Computed values

At the r2SCAN level, the (103) surface of PrNi2Sb2 (P4/nmm) (no spin) shows a work function of 4.09 eV.
According to r2SCAN+rVV10, the B2 LuPd (111) surface has a work function of 3.39 eV.
At the r2SCAN level, the LaReBeB3 (211) surface (Pbam) shows a work function of 3.47 eV.
According to r2SCAN+rVV10, the AcAu2 (10-12) surface (P6/mmm) has a work function of 3.26 eV.
According to LDA, the LaNi5 (30-31) surface (P6/mmm) has a work function of 4.17 eV. Experimentally, LaNi5 (phase not stated) has a work function of 3.47 eV (1200 to 1450 K, thermionic, at maximum emission current, thermionic emission).
At the r2SCAN level, the Ti2TaO3 (10-11) surface (P-62m) shows a work function of 3.63 eV.
According to r2SCAN+rVV10, the CsNi2Sb2 (001) surface (I4/mmm) (nonmagnetic calculation) has a work function of 0.99 eV.
According to r2SCAN, the (010) surface of Y5Ni10Al2 (Cm) (no spin) has a work function of 3.60 eV.
According to r2SCAN, the Th4MnFe3Si4 (001) surface (P-42m) has a work function of 2.34 eV.
According to r2SCAN, the La6PtGa2 (10-10) surface (P-62m) has a work function of 2.55 eV.
According to r2SCAN, the NiGaSb (210) surface (F-43m) (nonmagnetic calculation) has a work function of 4.55 eV.
At the r2SCAN+rVV10 level, the Na2Sc6Hf3N6 (0001) surface (P63/mmc) shows a work function of 3.28 eV.
According to r2SCAN, the Li2RuAl (210) surface (F-43m) has a work function of 3.46 eV.
At the r2SCAN level, the Ga2Ti4N3 (01-13) surface (P-3m1) shows a work function of 3.35 eV.
At the r2SCAN level, the RbCu2TaS4 (001) surface (C2/m) shows a work function of 2.16 eV.
At the r2SCAN level, the YHf2Re6 (010) surface (Cmcm) shows a work function of 3.07 eV.
At the r2SCAN level, the (001) surface of Ti2BeGe3Te (P4/nmm) shows a work function of 4.89 eV.
According to r2SCAN, the HfGa2-type TiAl2 (001) surface has a work function of 4.32 eV.
According to r2SCAN, the Ta2WC3 (01-18) surface (R-3m) has a work function of 3.91 eV.
At the r2SCAN+rVV10 level, the Zn2Ga4Cr3Te12 (001) surface (C2/m) shows a work function of 4.50 eV.
At the r2SCAN level, the (111) surface of FeIr2Be (Fm-3m) shows a work function of 4.96 eV.
At the r2SCAN level, the RhAl (100) surface (P213) shows a work function of 4.72 eV.
According to r2SCAN, the Sr2IrSbO6 (101) surface (P21/c) has a work function of 3.31 eV.
According to r2SCAN, the (001) surface of Hf3GeSi5 (Cmcm) has a work function of 4.30 eV.